DFT results

crystal, symmetry, system, theory, remark, result, experimental value
scandium tin telluride (Sc2Sn3Te6), C2/m, -, r²SCAN+rVV10, -, B0 45 GPa, -
Ta2OF4, Im-3m, -, r²SCAN, -, G 43 GPa; Young's modulus of elasticity 115 GPa, -
intermetallic YZnSn, P6_3/mmc, -, "r²SCAN, with independent particles", -, extinction coefficient κ of the film at a wavelength of 365 nm 2.70; film refractive index at 365 nm 2.85, -
titanium ruthenium germanide (TiRuGe), P-62m, -, r²SCAN, -, B0 201 GPa, -
Ga6O3N4, Imm2, -, HSE, -, "calculated smallest direct band-gap energy Eg,dir 3.15 eV", -
Sn2In4Cd2AsP7, Cm, temperature: 300, Boltzmann equation in the hybrid HSE06, -, "direction-averaged lattice thermal conductivity κ_lat at room temperature from the HSE06 phonon BTE 25.08 W/m-K; smallest principal value of the HSE06 BTE lattice thermal conductivity tensor at room temperature 24.27 W/m-K; max-to-min anisotropy ratio of the phonon thermal conductivity at room temperature from HSE06 BTE calculations 1.10; mean relative phonon linewidth at room temperature (BTE, HSE06) 0.49 %; wave-like tunneling fraction of κL at room temperature from the Boltzmann transport equation with HSE06 0.35 %", -
Sn7Au6Si3P12, R3, -, HSE, -, "calculated smallest direct band-gap energy Eg,dir 0.60 eV", -
Bi2PbTe2Se2, R-3m, -, HSE06+D3, -, "calculated smallest direct band-gap energy Eg,dir 0.44 eV; density 8.27 g cm⁻³; energy above the convex hull of competing phases 0 meV per atom", -
Y2Te3S2, Cmcm, -, r²SCAN, -, density 5.60 g cm⁻³; energy above the convex hull of competing phases 153 meV per atom; cohesive energy (E_coh) 4.40 eV per atom; total DOS at the Fermi energy 0.17 per eV per atom, -
3R-copper aluminum oxide, -, temperature: 300, Boltzmann equation in r²SCAN, -, "avg. lattice thermal conductivity (LTC) at room temperature with the r2SCAN meta-GGA 62.9 W/m-K; minimum over directions of the lattice thermal conductivity κl at room temperature from r2SCAN Boltzmann transport 56.45 W/m-K; max-to-min anisotropy ratio of the phonon thermal conductivity at room temperature from r²SCAN BTE calculations 1.34; mean fractional phonon linewidth at room temperature from r²SCAN Boltzmann transport calculations 1.73 %; relative coherence contribution to the lattice thermal conductivity at room temperature (BTE, r2SCAN) 0.24 %", "thermal conductivity 3.5 W/(m K) (delafossite, 298 K)"
cesium silver sulfide (CsAg3S2), P-3m1, temperature: 300, r²SCAN, -, phonon thermal conductivity along the c axis at room temperature from r2SCAN Boltzmann transport calculations 0.35 W/m-K, -
intermetallic MoZn2, P6_3/mmc, -, GGA-PBEsol, -, volume per atom 13.5 Å³/atom, -
PtRh3Y3LaSbTe3, R3m, -, r²SCAN+rVV10, -, B0 103 GPa, -
iron gallium rhodium oxide (FeGaRh2O6), R3, -, r²SCAN+U with independent particles and r²SCAN+U's gap, -, independent-particle electronic dielectric constant 8.27; α at λ = 589 nm 13.70 per μm; photovoltaic efficiency limit for an absorber thickness of 50 nm 20.8 %, -
palladium selenide (Pd2Se3), Pmmn, -, r²SCAN+rVV10, -, density 6.30 g cm⁻³; energy above the convex hull of competing phases 35 meV per atom; cohesive energy (E_coh) 3.69 eV per atom, -
Sc2SiBSe, P6_3/mmc, (0001)-oriented surface, r²SCAN, -, E_surf 1.26 J/m^2, -
intermetallic MgPd2Sn, Fm-3m, -, r²SCAN, -, volume per atom 16.7 Å³/atom, -
NiTiSi2O7, P1, temperature: 300, Boltzmann equation in r²SCAN+U, -, "r2SCAN+U BTE mode-averaged phonon linewidth normalized by frequency at room temperature 1.90 %; coherence fraction κC/κL at room temperature (r2SCAN+U, BTE) 7.00 %", -
Nb7Si2N10, P63/mmc, "gap: HSE06, wavelength: 248, period: 100, width: 30, height: 150", an index that was given by hand, with an index that was given by hand, WGP extinction ratio at 248 nm 43.3 dB; wire-grid polarizer transmittance at 248 nm 41 %; film refractive index at 248 nm 2.78; extinction coefficient κ of the film at a wavelength of 248 nm 1.90, -
tungsten iron germanide (WFeGe), F-43m, -, r²SCAN+rVV10, -, magnetic moment 0.00 μB/atom, -
BeSi2B2, Pnma, -, HSE, -, calculated Eg 0.59 eV, -
HZO, P-4m2, -, HSE, -, calculated Eg 5.97 eV, -
bismuth indium sulfide (BiIn2S4), P4/nnc, (100)-oriented surface, r²SCAN+rVV10, -, ionization potential (IP) 6.50 eV, -
barium zirconium nitride (BaZr2N3), P-3m1, -, r²SCAN, -, G 115 GPa; Young's modulus of elasticity 281 GPa, -